DFT results

PtTa2S4Se2 [No. 12] was studied in r2SCAN+D3(BJ), where its mean bond length between the Ta site and its 7 nearest neighbours equals 2.536 angstrom.